DFT results

Formula & Symmetry & Case & Theory & Remark & ¹⁴N A-tensor eigenvalue of smallest magnitude [MHz] & Intermediate-magnitude principal value of the ¹⁴N hyperfine tensor [MHz] & Largest-magnitude principal value of the ¹⁴N hyperfine tensor [MHz] & Core spin-polarisation contribution to the ¹⁴N Fermi contact term [MHz] \\
\hline
gallium mononitride & - & vacancy–Be defect pair (V_Ga–Be_Ga), charge -1, spin 3/2, about C1 symmetry, nucleus: N with 1 Be at 1.76 Å and 2 Ga at 1.93 Å, with the most spin & HSE06 & - & -2.57 & -2.79 & 36.3 & -13.3 \\
aluminium nitride & - & Mg–Ca defect pair (Mg_Al–Ca_Al), charge 0, spin 1, about Cs symmetry, nucleus: N with 4 Al at 1.86 to 1.90 Å, 2.79 Å from the atom with the most spin, mean of 2 alike & HSE06 & the ground state is unsure & 0.04 & 0.06 & 5.25 & -1.65 \\
zinc-blende boron nitride & - & H–Be defect pair (H_i–Be_B), charge -1, spin 1/2, about C3v symmetry, nucleus: N with 4 B at 1.56 to 1.58 Å, 3.09 Å from the atom with the most spin, mean of 3 alike & HSE06 & this charge is never the stable one & 7.78 & 7.78 & 8.40 & 0.12 \\
beta-trisilicon tetranitride & P63/m & Si–Ge defect pair (Si_N–Ge_Si), charge +2, spin 1/2, on the N site with 3 Si at a mean 1.74 Å, about Cs symmetry, nucleus: N with 3 Si at 1.74 to 1.75 Å, 2.74 Å from the atom with the most spin, mean of 2 alike & HSE06 & - & 9.75 & 9.95 & 21.6 & -3.64 \\